NaCu15Al16Se24S8 (space group P1) by B3LYP -> V/N 22.2 Å³ per atom
Ta2Pd3Se8 (space group Pbam), neutral Se monovacancy (V_Se), Se-rich growth conditions by r2SCAN+rVV10 -> defect formation energy 2.20 eV